r²SCAN+rVV10 predicts that a substrate-free ZrO2 film with a thickness of 6 cation layers, cut parallel to the (001) plane of the polar Pca21 crystal (1×2 slab, polar c axis, 3 added F⁻ at the positive face and as many F on O sites at the negative face per 53 Å² cell) (remark: not checked against measurements) has a ΔE_bulk of the parent phase relative to the m-phase (P21/c) of 34.8 meV per cation and a vacuum level (VL) offset of the +P face with respect to the −P face of -0.31 eV.
one-shot HSE06 on r²SCAN+rVV10 orbitals and geometries predicts that a free-standing (111) film of 5 cation layers cut from polar orthorhombic (Pca21) HfO2 (polar axis c, with 2 × (F⁻ added on the positive face and O replaced by F on the negative face) per 45 Å² cell) (remark: not checked against measurements) has a ΔE_bulk of the parent phase relative to the m-phase (P21/c) of 71.9 meV per cation and a Δ(E_vac − E_VBM) relative to the bare film (bulk VBM, mean of the two faces) of -0.90 eV.